Relaxed structures from a DFT study of these cases:
- a 2-atom W cluster on hydroxylated monoclinic HfO2(-111), with 2.3 terminal OH and 2.3 bridging OH per nm²
- a single W adatom on hydroxylated monoclinic HfO2(-111), with 2.3 terminal OH and 2.3 bridging OH per nm²
- a 3-atom W cluster on hydroxylated monoclinic HfO2(-111), with 2.3 terminal OH and 2.3 bridging OH per nm²
- a 4-atom W cluster on hydroxylated monoclinic HfO2(-111), with 2.3 terminal OH and 2.3 bridging OH per nm²
- a 5-atom W cluster on hydroxylated monoclinic HfO2(-111), with 2.3 terminal OH and 2.3 bridging OH per nm²
- a 6-atom W cluster on hydroxylated monoclinic HfO2(-111), with 2.3 terminal OH and 2.3 bridging OH per nm²

They can include metastable forms and reference structures, such as a clean host or a free molecule. Learned potentials proposed many of the starting structures, and made any amorphous part.

A slab (H12Hf36O78W6), relaxed in r2SCAN+rVV10 with the first 45 atoms held:
132
Lattice="11.8704 0 0 -4.9449 11.0328 0 0 0 29.8" pbc="T T F"
H 5.752 0.768 2.002
H 0.146 4.445 2.002
H 6.412 8.123 2.002
O 6.536 0.736 2.554
O 0.931 4.414 2.554
O 7.197 8.091 2.554
H 7.313 2.318 2.788
H 1.708 5.995 2.788
H -3.897 9.673 2.788
O 7.826 3.063 3.194
O 2.221 6.74 3.194
O -3.384 10.418 3.194
O 10.59 0.437 3.717
O 4.985 4.115 3.717
O -0.62 7.792 3.717
O 4.18 0.523 3.891
O -1.425 4.201 3.891
O 4.84 7.878 3.891
O 1.743 1.993 4.308
Hf 9.5 2.306 4.263
O 8.008 5.67 4.308
Hf 3.895 5.984 4.263
O 2.403 9.348 4.308
Hf -1.71 9.662 4.263
Hf 6.26 0.164 4.484
O 8.253 0.694 4.527
Hf 3.756 2.563 4.467
Hf 0.655 3.842 4.484
O 2.648 4.372 4.527
Hf -1.849 6.241 4.467
Hf 6.92 7.519 4.484
O -2.957 8.05 4.527
Hf 4.416 9.918 4.467
Hf 0.508 0.409 4.787
Hf 6.773 4.087 4.787
Hf 1.168 7.764 4.787
O 5.818 2.115 5.187
O 0.212 5.793 5.187
O 6.478 9.47 5.187
O -0.556 2.245 5.378
O 5.71 5.923 5.378
O 0.105 9.6 5.378
O 8.502 3.201 5.728
O 2.897 6.879 5.728
O -2.708 10.556 5.728
O 3.71 2.787 6.431
O -1.909 6.466 6.431
O 4.371 10.134 6.43
O 6.623 0.158 6.797
O 1.015 3.849 6.787
O 7.283 7.496 6.799
O 0.2 0.297 6.946
O 6.465 3.975 6.937
O 0.868 7.661 6.956
Hf 5.497 1.98 7.295
Hf -0.13 5.667 7.305
Hf 6.166 9.326 7.288
Hf -0.264 2.291 7.541
O -1.394 4.079 7.538
O 4.222 0.417 7.571
Hf 5.999 5.959 7.552
O 4.886 7.761 7.589
Hf 0.391 9.65 7.594
O 9.64 1.673 7.728
Hf 8.518 3.5 7.747
O 4.02 5.364 7.699
Hf 2.91 7.182 7.74
O -1.57 9.033 7.724
Hf -2.689 10.858 7.748
Hf 8.367 0.111 7.979
Hf 2.754 3.799 7.974
Hf -2.828 7.454 8.019
O 1.768 1.823 8.308
O 2.457 9.151 8.345
O 8.004 5.458 8.358
O 7.241 1.965 8.524
O 1.626 5.649 8.539
O -3.963 9.304 8.5
O 4.532 2.976 8.848
O -1.111 6.56 8.859
O 5.176 10.263 8.851
O -0.231 2.674 9.562
O 5.985 6.265 9.606
O 0.477 10.011 9.605
O 8.855 3.567 9.92
O 3.197 7.217 9.926
O -2.383 10.99 9.886
O 8.061 0.007 10.088
O 2.413 3.68 10.087
O -3.241 7.282 10.134
Hf 1.5 1.709 10.452
Hf 7.728 5.358 10.51
Hf 2.156 9.078 10.482
O 0.184 0.16 10.717
Hf 2.011 5.639 10.745
Hf -3.6 9.372 10.746
O 5.619 1.411 10.825
Hf 7.603 1.953 10.78
Hf 4.498 3.207 10.808
Hf 5.161 10.575 10.797
O 0.024 5.085 10.916
Hf -1.177 6.964 10.894
O -1.486 8.945 10.913
O 6.51 3.772 10.959
O 6.305 8.766 10.96
Hf -1.238 3.464 11.076
Hf 5.008 7.165 11.083
O 0.905 7.523 11.062
Hf -0.634 10.868 11.158
O 9.675 1.58 11.422
O 4.035 5.216 11.378
O 3.262 1.706 11.579
O 3.931 9.017 11.563
O 9.417 5.186 11.806
O 0.418 2.605 12.12
O 6.619 6.293 12.152
O 1.257 10.155 12.161
H 1.794 10.991 12.444
O -3.341 9.87 12.638
O 7.357 1.318 12.736
H 7.196 6.771 12.778
H 0.337 2.009 12.872
O 1.991 5.968 12.855
H 8.178 1.272 13.236
H 2.544 5.447 13.441
W 0.364 7.125 13.428
W -1.91 6.239 13.634
W -2.103 8.736 13.564
W 0.126 9.53 13.971
H 9.217 5.476 15.268
W -2.775 7.337 15.574
W -0.47 7.726 15.655

A slab (H12Hf36O78W6, net moment 2 μB), relaxed in r2SCAN+rVV10 with the first 45 atoms held:
132
Lattice="11.8704 0 0 -4.9449 11.0328 0 0 0 29.8" pbc="T T F"
H 5.752 0.768 2.002
H 0.146 4.445 2.002
H 6.412 8.123 2.002
O 6.536 0.736 2.554
O 0.931 4.414 2.554
O 7.197 8.091 2.554
H 7.313 2.318 2.788
H 1.708 5.995 2.788
H -3.897 9.673 2.788
O 7.826 3.063 3.194
O 2.221 6.74 3.194
O -3.384 10.418 3.194
O 10.59 0.437 3.717
O 4.985 4.115 3.717
O -0.62 7.792 3.717
O 4.18 0.523 3.891
O -1.425 4.201 3.891
O 4.84 7.878 3.891
O 1.743 1.993 4.308
Hf 9.5 2.306 4.263
O 8.008 5.67 4.308
Hf 3.895 5.984 4.263
O 2.403 9.348 4.308
Hf -1.71 9.662 4.263
Hf 6.26 0.164 4.484
O 8.253 0.694 4.527
Hf 3.756 2.563 4.467
Hf 0.655 3.842 4.484
O 2.648 4.372 4.527
Hf -1.849 6.241 4.467
Hf 6.92 7.519 4.484
O -2.957 8.05 4.527
Hf 4.416 9.918 4.467
Hf 0.508 0.409 4.787
Hf 6.773 4.087 4.787
Hf 1.168 7.764 4.787
O 5.818 2.115 5.187
O 0.212 5.793 5.187
O 6.478 9.47 5.187
O -0.556 2.245 5.378
O 5.71 5.923 5.378
O 0.105 9.6 5.378
O 8.502 3.201 5.728
O 2.897 6.879 5.728
O -2.708 10.556 5.728
O 3.712 2.782 6.428
O -1.91 6.456 6.432
O 4.37 10.135 6.429
O 6.617 0.15 6.8
O 1.012 3.846 6.793
O 7.286 7.513 6.801
O 6.465 3.978 6.937
O 0.203 0.295 6.956
O 0.864 7.663 6.953
Hf 5.502 1.981 7.29
Hf -0.131 5.667 7.313
Hf 6.157 9.331 7.28
Hf 5.997 5.966 7.539
O 4.229 0.415 7.581
Hf -0.265 2.293 7.576
O -1.391 4.078 7.558
O 4.879 7.766 7.559
Hf 0.381 9.643 7.609
O 9.64 1.664 7.727
O 4.026 5.368 7.701
Hf 2.908 7.189 7.736
O -1.588 9.036 7.725
Hf -2.681 10.873 7.745
Hf 8.524 3.495 7.754
Hf 8.361 0.109 7.975
Hf 2.759 3.8 7.962
Hf -2.816 7.441 8.014
O 1.79 1.823 8.302
O 8.007 5.464 8.343
O 2.433 9.159 8.346
O 7.239 1.958 8.515
O 1.633 5.651 8.524
O -3.975 9.313 8.529
O 4.541 2.979 8.837
O -1.099 6.587 8.865
O 5.159 10.232 8.857
O -0.225 2.638 9.591
O 6.001 6.328 9.585
O 0.388 9.917 9.651
O 8.845 3.551 9.911
O 3.209 7.218 9.911
O -2.358 10.962 9.891
O 2.434 3.686 10.071
O -3.226 7.321 10.12
O 3.086 11.031 10.075
Hf 1.495 1.709 10.446
Hf 7.731 5.358 10.475
Hf 2.143 9.069 10.481
Hf -3.646 9.38 10.648
O 0.17 0.151 10.661
Hf 2.015 5.632 10.716
O 5.619 1.414 10.817
Hf 7.615 1.956 10.766
Hf 4.507 3.217 10.793
Hf 5.134 10.59 10.798
O 6.51 3.779 10.924
O 0.035 5.072 10.875
Hf -1.152 6.933 10.945
Hf 5.015 7.163 11.082
O 0.919 7.501 11.057
O 6.327 8.794 11.063
Hf -1.247 3.484 11.158
O -1.634 8.952 11.245
Hf -0.62 10.914 11.217
O 9.664 1.552 11.377
O 4.06 5.24 11.369
O 3.933 9.005 11.549
O 3.263 1.736 11.577
O 9.42 5.217 11.684
O 0.457 2.537 12.107
O 6.639 6.277 12.125
O 1.309 10.149 12.155
H 1.832 10.994 12.435
O -3.305 10.131 12.616
O 7.361 1.341 12.727
O 1.976 5.759 12.84
H 7.211 6.666 12.815
H 0.847 2.975 12.869
H 8.173 1.337 13.243
H -3.846 10.697 13.17
H 2.734 5.471 13.353
W 0.469 7.063 13.432
W -1.894 8.804 13.396
W -1.744 6.068 13.528
W 0.201 9.587 14.011
W -2.812 7.394 15.202
W -0.487 7.756 15.553

A slab (H12Hf36O78W6), relaxed in PBEsol with the first 45 atoms held:
132
Lattice="11.8704 0 0 -4.9449 11.0328 0 0 0 29.8" pbc="T T F"
H 5.752 0.768 2.002
H 0.146 4.445 2.002
H 6.412 8.123 2.002
O 6.536 0.736 2.554
O 0.931 4.414 2.554
O 7.197 8.091 2.554
H 7.313 2.318 2.788
H 1.708 5.995 2.788
H -3.897 9.673 2.788
O 7.826 3.063 3.194
O 2.221 6.74 3.194
O -3.384 10.418 3.194
O 10.59 0.437 3.717
O 4.985 4.115 3.717
O -0.62 7.792 3.717
O 4.18 0.523 3.891
O -1.425 4.201 3.891
O 4.84 7.878 3.891
O 1.743 1.993 4.308
Hf 9.5 2.306 4.263
O 8.008 5.67 4.308
Hf 3.895 5.984 4.263
O 2.403 9.348 4.308
Hf -1.71 9.662 4.263
Hf 6.26 0.164 4.484
O 8.253 0.694 4.527
Hf 3.756 2.563 4.467
Hf 0.655 3.842 4.484
O 2.648 4.372 4.527
Hf -1.849 6.241 4.467
Hf 6.92 7.519 4.484
O -2.957 8.05 4.527
Hf 4.416 9.918 4.467
Hf 0.508 0.409 4.787
Hf 6.773 4.087 4.787
Hf 1.168 7.764 4.787
O 5.818 2.115 5.187
O 0.212 5.793 5.187
O 6.478 9.47 5.187
O -0.556 2.245 5.378
O 5.71 5.923 5.378
O 0.105 9.6 5.378
O 8.502 3.201 5.728
O 2.897 6.879 5.728
O -2.708 10.556 5.728
O 3.697 2.789 6.432
O -1.887 6.468 6.431
O 4.355 10.126 6.421
O 6.618 0.164 6.788
O 1.012 3.827 6.797
O 7.28 7.508 6.802
O 0.214 0.313 6.939
O 0.859 7.651 6.947
O 6.468 3.981 6.951
Hf 5.485 1.983 7.27
Hf -0.099 5.652 7.29
Hf 6.145 9.32 7.276
Hf 0.399 9.644 7.537
O 4.217 0.407 7.553
Hf -0.275 2.293 7.57
O -1.386 4.087 7.564
Hf 5.987 5.977 7.625
O 4.874 7.759 7.562
O 9.628 1.692 7.725
Hf 8.508 3.511 7.737
O 4.021 5.345 7.713
O -1.567 9.031 7.721
Hf -2.694 10.853 7.738
Hf 2.909 7.167 7.772
Hf 8.368 0.114 7.988
Hf 2.746 3.812 8.005
Hf -2.844 7.465 7.972
O 8.053 5.484 8.324
O 2.402 9.155 8.348
O 1.76 1.801 8.356
O 7.217 1.977 8.517
O 1.623 5.622 8.532
O -3.964 9.318 8.507
O 4.494 2.902 8.844
O 5.194 10.308 8.789
O -1.089 6.578 8.867
O -0.247 2.669 9.634
O 6.001 6.266 9.634
O 0.405 10.001 9.584
O 8.86 3.54 9.915
O 3.24 7.216 9.893
O -2.336 10.894 9.898
O 8.053 0.059 10.058
O 2.412 3.671 10.123
O -3.167 7.365 10.073
Hf 7.699 5.38 10.449
Hf 1.538 1.707 10.454
Hf 2.087 8.989 10.482
Hf 7.567 1.984 10.705
Hf -3.627 9.3 10.716
O 0.291 0.158 10.756
Hf 4.482 3.197 10.785
O 6.477 3.775 10.777
Hf -1.141 6.889 10.813
O 0.823 7.45 10.819
Hf 5.249 10.623 10.767
Hf 2.08 5.7 10.87
O 6.305 8.77 10.862
O 5.647 1.4 10.989
Hf -1.263 3.572 11.107
O 0.055 5.098 11.05
Hf -0.597 10.804 11.083
O 4.118 5.13 11.333
O 9.645 1.626 11.412
Hf 4.91 7.134 11.378
O 3.945 9.139 11.35
O -1.604 8.921 11.455
O 3.257 1.638 11.595
O -2.36 5.361 11.554
O 6.789 6.258 12.098
O 1.045 9.975 12.1
O 0.417 2.589 12.298
H 0.928 3.372 12.641
H 7.234 6.755 12.803
O 7.646 2.21 12.862
O -3.868 9.281 12.864
H 1.344 9.512 12.948
O 1.962 5.17 12.969
H 2.801 4.766 13.274
H -3.006 9.355 13.315
W 3.949 9.567 13.291
W 9.346 1.062 13.365
H 6.821 2.078 13.355
W 2.681 7.16 13.568
W 6.334 10.216 13.726
W -0.395 1.441 14.111
W 4.743 7.506 14.289

A slab (H12Hf36O78W6), relaxed in rev-vdW-DF2 with the first 45 atoms held:
132
Lattice="11.8704 0 0 -4.9449 11.0328 0 0 0 29.8" pbc="T T F"
H 5.752 0.768 2.002
H 0.146 4.445 2.002
H 6.412 8.123 2.002
O 6.536 0.736 2.554
O 0.931 4.414 2.554
O 7.197 8.091 2.554
H 7.313 2.318 2.788
H 1.708 5.995 2.788
H -3.897 9.673 2.788
O 7.826 3.063 3.194
O 2.221 6.74 3.194
O -3.384 10.418 3.194
O 10.59 0.437 3.717
O 4.985 4.115 3.717
O -0.62 7.792 3.717
O 4.18 0.523 3.891
O -1.425 4.201 3.891
O 4.84 7.878 3.891
O 1.743 1.993 4.308
Hf 9.5 2.306 4.263
O 8.008 5.67 4.308
Hf 3.895 5.984 4.263
O 2.403 9.348 4.308
Hf -1.71 9.662 4.263
Hf 6.26 0.164 4.484
O 8.253 0.694 4.527
Hf 3.756 2.563 4.467
Hf 0.655 3.842 4.484
O 2.648 4.372 4.527
Hf -1.849 6.241 4.467
Hf 6.92 7.519 4.484
O -2.957 8.05 4.527
Hf 4.416 9.918 4.467
Hf 0.508 0.409 4.787
Hf 6.773 4.087 4.787
Hf 1.168 7.764 4.787
O 5.818 2.115 5.187
O 0.212 5.793 5.187
O 6.478 9.47 5.187
O -0.556 2.245 5.378
O 5.71 5.923 5.378
O 0.105 9.6 5.378
O 8.502 3.201 5.728
O 2.897 6.879 5.728
O -2.708 10.556 5.728
O 3.693 2.786 6.447
O -1.891 6.464 6.446
O 4.353 10.127 6.438
O 6.625 0.165 6.804
O 1.018 3.825 6.814
O 7.285 7.508 6.818
O 0.211 0.308 6.959
O 6.467 3.978 6.972
O 0.858 7.649 6.966
Hf 5.488 1.987 7.292
Hf -0.096 5.656 7.312
Hf 6.148 9.325 7.299
O 4.216 0.407 7.578
Hf -0.273 2.29 7.597
O -1.385 4.087 7.59
O 4.875 7.76 7.592
Hf 0.398 9.643 7.56
O 9.629 1.684 7.737
O 4.023 5.338 7.732
Hf 5.989 5.974 7.657
O -1.57 9.025 7.733
Hf 8.509 3.506 7.756
Hf 2.911 7.159 7.792
Hf -2.696 10.849 7.757
Hf 8.37 0.106 8.018
Hf 2.745 3.801 8.037
Hf -2.844 7.456 8.002
O 1.76 1.795 8.391
O 8.059 5.478 8.357
O 2.408 9.153 8.374
O -3.97 9.314 8.55
O 7.217 1.971 8.56
O 1.622 5.62 8.571
O 5.201 10.303 8.839
O 4.501 2.899 8.885
O -1.079 6.58 8.907
O 0.396 9.984 9.622
O -0.258 2.651 9.675
O 6 6.253 9.676
O 3.248 7.222 9.942
O -2.336 10.887 9.936
O 8.867 3.534 9.953
O 8.051 0.039 10.111
O -3.167 7.357 10.12
O 2.412 3.663 10.171
Hf 1.53 1.7 10.509
Hf 7.704 5.375 10.499
Hf 2.1 8.992 10.511
O 0.283 0.146 10.839
Hf 7.573 1.979 10.765
Hf 4.481 3.185 10.84
O 6.477 3.77 10.841
Hf -3.632 9.291 10.773
Hf 5.233 10.601 10.833
Hf 2.084 5.692 10.937
Hf -1.133 6.881 10.868
O 0.834 7.454 10.89
O 6.292 8.749 10.914
O 5.649 1.383 11.023
O 0.058 5.088 11.084
Hf -0.599 10.796 11.141
Hf -1.264 3.557 11.172
O 4.127 5.123 11.393
O 9.653 1.601 11.479
Hf 4.913 7.123 11.46
O -1.6 8.913 11.521
O 3.918 9.131 11.48
O -2.358 5.353 11.63
O 3.251 1.625 11.67
O 6.81 6.249 12.177
O 1.066 9.971 12.161
O 0.432 2.595 12.354
H 0.947 3.374 12.699
O 7.702 2.286 12.909
H 7.291 6.756 12.851
O -3.861 9.246 12.934
O 1.949 5.1 13.034
H 1.274 9.483 13.008
H 2.762 4.671 13.369
H -2.996 9.29 13.386
W 3.976 9.547 13.438
W 9.37 1.07 13.476
H 6.935 2.492 13.466
W 2.699 7.101 13.697
W 6.356 10.213 13.842
W -0.374 1.46 14.222
W 4.775 7.449 14.395

A slab (H12Hf36O78W6, net moment 2 μB), relaxed in PBEsol with the first 45 atoms held:
132
Lattice="11.8704 0 0 -4.9449 11.0328 0 0 0 29.8" pbc="T T F"
H 5.752 0.768 2.002
H 0.146 4.445 2.002
H 6.412 8.123 2.002
O 6.536 0.736 2.554
O 0.931 4.414 2.554
O 7.197 8.091 2.554
H 7.313 2.318 2.788
H 1.708 5.995 2.788
H -3.897 9.673 2.788
O 7.826 3.063 3.194
O 2.221 6.74 3.194
O -3.384 10.418 3.194
O 10.59 0.437 3.717
O 4.985 4.115 3.717
O -0.62 7.792 3.717
O 4.18 0.523 3.891
O -1.425 4.201 3.891
O 4.84 7.878 3.891
O 1.743 1.993 4.308
Hf 9.5 2.306 4.263
O 8.008 5.67 4.308
Hf 3.895 5.984 4.263
O 2.403 9.348 4.308
Hf -1.71 9.662 4.263
Hf 6.26 0.164 4.484
O 8.253 0.694 4.527
Hf 3.756 2.563 4.467
Hf 0.655 3.842 4.484
O 2.648 4.372 4.527
Hf -1.849 6.241 4.467
Hf 6.92 7.519 4.484
O -2.957 8.05 4.527
Hf 4.416 9.918 4.467
Hf 0.508 0.409 4.787
Hf 6.773 4.087 4.787
Hf 1.168 7.764 4.787
O 5.818 2.115 5.187
O 0.212 5.793 5.187
O 6.478 9.47 5.187
O -0.556 2.245 5.378
O 5.71 5.923 5.378
O 0.105 9.6 5.378
O 8.502 3.201 5.728
O 2.897 6.879 5.728
O -2.708 10.556 5.728
O 3.713 2.787 6.428
O -1.909 6.459 6.431
O 4.371 10.136 6.428
O 6.616 0.153 6.801
O 1.012 3.848 6.794
O 7.285 7.515 6.801
O 6.468 3.978 6.934
O 0.206 0.296 6.951
O 0.868 7.665 6.951
Hf 5.499 1.978 7.284
Hf -0.132 5.664 7.308
Hf 6.158 9.328 7.274
Hf 6 5.97 7.537
O 4.225 0.415 7.574
Hf -0.262 2.295 7.572
O -1.393 4.077 7.553
O 4.877 7.766 7.559
Hf 0.385 9.647 7.611
O 9.639 1.667 7.727
O 4.027 5.372 7.707
Hf 2.904 7.19 7.739
O -1.584 9.039 7.731
Hf -2.686 10.871 7.745
Hf 8.52 3.495 7.75
Hf 8.363 0.113 7.976
Hf 2.759 3.805 7.967
Hf -2.814 7.446 8.018
O 1.789 1.825 8.302
O 8.002 5.466 8.342
O 2.43 9.161 8.352
O 7.238 1.958 8.516
O 1.634 5.65 8.523
O -3.975 9.314 8.528
O 4.541 2.978 8.834
O 5.163 10.239 8.85
O -1.102 6.583 8.859
O -0.226 2.635 9.586
O 5.997 6.327 9.585
O 0.387 9.93 9.651
O 8.844 3.555 9.905
O 3.207 7.22 9.916
O -2.36 10.961 9.89
O 8.034 0.001 10.071
O 2.436 3.688 10.072
O -3.226 7.32 10.118
Hf 1.494 1.707 10.444
Hf 7.729 5.36 10.473
Hf 2.137 9.074 10.491
O 0.171 0.154 10.681
Hf 7.618 1.964 10.75
Hf 2.017 5.638 10.715
Hf -3.643 9.383 10.653
O 5.622 1.425 10.834
Hf 4.504 3.217 10.79
Hf 5.132 10.588 10.788
O 6.508 3.781 10.928
O 0.032 5.071 10.869
Hf -1.161 6.926 10.941
Hf -1.245 3.482 11.145
Hf 5.021 7.166 11.083
O 0.915 7.5 11.06
O 6.325 8.801 11.061
O -1.63 8.954 11.236
Hf -0.613 10.914 11.218
O 9.658 1.557 11.382
O 4.055 5.247 11.38
O 3.937 9.011 11.541
O 3.265 1.734 11.573
O 9.411 5.198 11.705
O 0.45 2.539 12.104
O 6.643 6.282 12.12
O 1.307 10.164 12.155
H 6.797 0.026 12.445
O -3.295 10.13 12.619
O 7.37 1.285 12.708
H 0.85 3.03 12.84
O 1.947 5.705 12.844
H 7.237 6.656 12.821
H 8.218 1.24 13.182
H -3.833 10.707 13.182
H 2.759 5.488 13.33
W 0.456 7.03 13.397
W -1.9 8.791 13.371
W -1.767 6.066 13.51
W 0.212 9.552 13.971
W -2.828 7.399 15.187
W -0.505 7.749 15.524

A slab (H12Hf36O78W6, net moment 2 μB), relaxed in rev-vdW-DF2 with the first 45 atoms held:
132
Lattice="11.8704 0 0 -4.9449 11.0328 0 0 0 29.8" pbc="T T F"
H 5.752 0.768 2.002
H 0.146 4.445 2.002
H 6.412 8.123 2.002
O 6.536 0.736 2.554
O 0.931 4.414 2.554
O 7.197 8.091 2.554
H 7.313 2.318 2.788
H 1.708 5.995 2.788
H -3.897 9.673 2.788
O 7.826 3.063 3.194
O 2.221 6.74 3.194
O -3.384 10.418 3.194
O 10.59 0.437 3.717
O 4.985 4.115 3.717
O -0.62 7.792 3.717
O 4.18 0.523 3.891
O -1.425 4.201 3.891
O 4.84 7.878 3.891
O 1.743 1.993 4.308
Hf 9.5 2.306 4.263
O 8.008 5.67 4.308
Hf 3.895 5.984 4.263
O 2.403 9.348 4.308
Hf -1.71 9.662 4.263
Hf 6.26 0.164 4.484
O 8.253 0.694 4.527
Hf 3.756 2.563 4.467
Hf 0.655 3.842 4.484
O 2.648 4.372 4.527
Hf -1.849 6.241 4.467
Hf 6.92 7.519 4.484
O -2.957 8.05 4.527
Hf 4.416 9.918 4.467
Hf 0.508 0.409 4.787
Hf 6.773 4.087 4.787
Hf 1.168 7.764 4.787
O 5.818 2.115 5.187
O 0.212 5.793 5.187
O 6.478 9.47 5.187
O -0.556 2.245 5.378
O 5.71 5.923 5.378
O 0.105 9.6 5.378
O 8.502 3.201 5.728
O 2.897 6.879 5.728
O -2.708 10.556 5.728
O 3.708 2.784 6.442
O -1.913 6.458 6.448
O 4.366 10.135 6.443
O 6.62 0.15 6.817
O 1.016 3.847 6.809
O 7.29 7.514 6.818
O 0.203 0.291 6.974
O 6.465 3.975 6.953
O 0.863 7.66 6.97
Hf 5.501 1.981 7.306
Hf -0.131 5.667 7.331
Hf 6.157 9.33 7.297
O 4.224 0.413 7.602
Hf -0.262 2.293 7.599
O -1.395 4.076 7.577
Hf 6 5.967 7.564
O 4.875 7.764 7.58
Hf 0.384 9.642 7.639
O 9.639 1.658 7.747
O 4.026 5.363 7.72
O -1.588 9.031 7.745
Hf 8.517 3.488 7.771
Hf 2.902 7.182 7.756
Hf -2.687 10.864 7.764
Hf 8.359 0.103 8.009
Hf 2.757 3.795 7.997
Hf -2.816 7.433 8.051
O 1.79 1.819 8.335
O 8.005 5.461 8.377
O 2.431 9.154 8.381
O 7.233 1.953 8.552
O 1.628 5.644 8.563
O -3.98 9.305 8.571
O 4.545 2.973 8.876
O -1.094 6.58 8.905
O 5.161 10.225 8.895
O -0.234 2.627 9.627
O 5.992 6.32 9.628
O 0.378 9.911 9.692
O 8.849 3.547 9.947
O -2.35 10.956 9.928
O 3.211 7.212 9.951
O 2.432 3.679 10.118
O 3.083 11.024 10.123
O -3.223 7.312 10.174
Hf 1.495 1.701 10.492
Hf 7.731 5.35 10.523
Hf 2.136 9.06 10.531
O 0.169 0.147 10.714
Hf -3.64 9.374 10.704
Hf 7.615 1.952 10.823
Hf 4.502 3.209 10.845
Hf 2.013 5.63 10.775
Hf 5.13 10.576 10.848
O 5.618 1.405 10.872
O 0.028 5.061 10.932
O 6.506 3.774 10.984
Hf -1.157 6.915 11.008
Hf 5.015 7.153 11.146
O 0.915 7.494 11.116
O 6.328 8.787 11.124
Hf -1.249 3.468 11.209
O -1.627 8.946 11.319
Hf -0.623 10.904 11.282
O 9.664 1.542 11.445
O 4.05 5.235 11.446
O 3.26 1.727 11.648
O 3.926 8.995 11.619
O 9.406 5.188 11.776
O 0.458 2.525 12.174
O 6.642 6.266 12.192
O 1.301 10.14 12.226
H 1.832 10.996 12.513
O -3.31 10.138 12.685
O 7.357 1.339 12.799
H 0.876 2.992 12.916
O 1.934 5.693 12.921
H 7.219 6.653 12.896
H -3.864 10.716 13.231
H 8.179 1.33 13.319
H 2.729 5.45 13.424
W 0.443 7.024 13.526
W -1.918 8.793 13.482
W -1.792 6.065 13.61
W 0.198 9.562 14.098
W -2.866 7.406 15.304
W -0.527 7.748 15.66
